{"formula": "wurtzite AlN", "case": "Y_Al-V_Al complex, charge -1, spin 1, about Cs symmetry, nucleus: N with 2 Al at 1.78 to 1.79 Å and 1 Y at 2.10 Å, 3.16 Å from the atom with the most spin", "xc": "HSE", "¹⁴N isotropic hyperfine coupling constant [MHz]": 11.0, "¹⁴N dipolar HFCC A_dip (A∥ = A_iso + 2A_dip) [MHz]": 5.26, "∫(ρ↑ − ρ↓) dV over the atom's Voronoi cell [electrons]": 0.232, "Ns↑ − Ns↓ in the atom's PAW sphere [electrons]": 0.010, "local p-channel spin population (PAW-sphere projection) [electrons]": 0.156}